Within ωB97M-V//ωB97X-D3(BJ), the gas-phase dissociative electron attachment e⁻ + AlMePh → AlMe + Ph⁻ (remark: not checked against measurements) is found to have a thermochemical threshold energy at 0 K of 1.08 eV. Within ωB97X-D3(BJ), the gas-phase protolysis RuCp2 + HI → RuCpI + CpH is found to have a reaction entropy at 298 K and 1 bar of 81.7 J/(mol K) and a zero-point contribution to the reaction enthalpy of 7.7 kJ/mol. Al(Me-amd) adsorbed on Al/Co-terminated CoAl(110) (Me-amd: N,N'-dimethylacetamidinate) was studied in optB88-vdW//rev-vdW-DF2 (remark: the same calculation in rev-vdW-DF2 missed its lab check), where its formation energy (against Al(s), CH4(g), NH3(g) and H2(g)) equals 1.47 eV. cyclo[CH(CH3)CH2CH2CH2CH2] adsorbed on Ir(211) was studied in RPBE//rev-vdW-DF2 (remark: the same calculation in rev-vdW-DF2 missed its lab check), where its adsorption energy (negative if bound) equals 0.19 eV and its formation energy (against CH4(g) and H2(g)) equals 5.04 eV. Within PBEsol + Landauer transport, Cu substituting for Al at the asymmetric 31° grain boundary (-5 -3 4)/(-3 2 1) in θ-CuAl2 (lowest arrangement found, 3.63 antisite atoms per nm²) (remark: the same calculation in r2SCAN missed its lab check on pure metals' clean boundaries) is found to have a specific resistance of 1.05 fΩ m², a mean electron reflection probability (incident from the (-5 -3 4) grain) of 51.5 %, a mean electron reflection probability (incident from the (-3 2 1) grain) of 49.9 % and a Landauer conductance per area of 0.4830 ×10¹⁵ S/m². Within transition-state theory on ωB97M-V//r2SCAN+rVV10, tricarbonyl(trimethylenemethane)ruthenium adsorbed on a full inhibitor layer of bis(dimethylamino)dimethylsilane (bound by SiMe2(NMe2)2 + H* → SiC4H12N* + C2H7N; 2.0 per nm²), less one molecule per cell, on amorphous TiO2 with 4.1 OH per nm² (1.46 nm² cell, gas at 10 Pa) (remark: not checked against measurements; one patch of a glass that a learned potential made; with estimated vibrations) is found to have a log10 of the equilibrium fractional coverage by the intact molecule, ignoring reactions (250 °C) of -6.1. an isolated neutral Cr–Ag atom pair (lowest electronic state found, head-on collision, by centre-of-mass energy) was studied in scalar-relativistic r2SCAN (remark: not checked against measurements), where its distance of closest approach (at 1000 eV) equals 0.603 Å and its distance of closest approach (at 3000 eV) equals 0.4213 Å. 2,2,6,6-tetramethyl-3,5-heptanedione (enol) adsorbed on bare TiN(100) (coverage 0.56 per nm², intact) was studied in vdW-DF2, where its shortest bond from adsorbate O to surface Ti equals 2.00 Å. the third intermediate in the aqueous cleavage of the Si-N bond of SiF3-NHSiH3 (a cluster model of silicon nitride) by water (helped by NH4⁺) (3 further explicit waters, etchant at 1 mol/L, associative path; at this point: adduct) was studied in ωB97M-V/SMD//B3LYP-D4, where its Si-N Wiberg bond order (bond to the leaving group) equals 0.44, its intrinsic atomic orbital charge on the central Si equals 2.00 e, its intrinsic atomic orbital charge on the leaving N equals -0.94 e and its Si-O Wiberg bond order (new bond) equals 0.74. Within RPBE on rescaled r2SCAN geometries, a freestanding 1.31-nm-diameter nanowire oriented along the [111] direction of cubic Au [Fm3̄m, No. 225] (55 atoms per repeat) (remark: not checked against measurements) is found to have an excess energy over the bulk crystal (0 K) of 0.232 eV/atom and an excess energy per nominal surface area (0 K) of 0.67 J/m². the intermediate in the aqueous cleavage of the Si-O bond of Si(OH)3-OSi(OH)3 (a cluster model of SiO2) by water (helped by NH3) (3 further explicit waters, etchant at 1 mol/L, associative path; at this point: adduct) was studied in ωB97M-V/SMD//B3LYP-D4, where its Si-O Wiberg bond order (bond to the leaving group) equals 0.63, its intrinsic atomic orbital charge on the central Si equals 1.86 e and its intrinsic atomic orbital charge on the leaving O equals -1.03 e. hydroxylated rutile SnO2(110), with 4.7 terminal OH and 4.7 bridging OH per nm², after adsorbing 6.2 HF per nm² (1.29 nm² cell) was studied in r2SCAN+rVV10 (remark: sensitive to the slab's thickness), where its highest occupied level of the slab's upper half (relative to vacuum) equals -7.86 eV and its lowest unoccupied level of the slab's upper half (relative to vacuum) equals -5.56 eV.